BeP2O6 (P6/mcc) by r2SCAN => ion-clamped dielectric constant (r²SCAN) 1.86
CaHNa₂Sb (No. 123) by r2SCAN => ion-clamped dielectric constant (r²SCAN) 7.04